SiO2(0001) (α-quartz, 9.7 geminal SiOH/nm²), etch step (*O)Si(OH)3 + H2O(g) → *OH + Si(OH)4(g) (H2O breaking the last Si-O back bond; once the site has reacted with 1 H2O), 1.44 nm² cell by r2SCAN+rVV10 (remark: not checked against measurements; a better way to the gas may need less) → desorption energy of the gas-phase product 1.51 eV